PET-OMat-S (machine-learned potential) gives Ca3La3Rh3Pd2Pt in C2 a bulk modulus of 62 GPa.
GGA-PBEsol gives LaBiScAlO₆ in R3 a bulk modulus of 158 GPa.
PET-OMAD-S (machine-learned potential) predicts that Ga2Al2B3As7 in I-4m2 has a bulk modulus of 87 GPa.
GFN1-xTB (tight binding) predicts that In₃PAs₂ in Imm2 has a bulk modulus of 58 GPa.
PET-OMat-S (machine-learned potential) predicts that FeNi₂Cu in P4/mmm has a bulk modulus of 162 GPa.
GGA-PBEsol predicts that Ca2PtBi3 in R32 has a bulk modulus of 48 GPa.
GGA-PBEsol predicts that CoSbTe in P213 has a bulk modulus of 112 GPa.
PET-OMat-S (machine-learned potential) predicts that Al4BNAs4 in R3m has a bulk modulus of 83 GPa.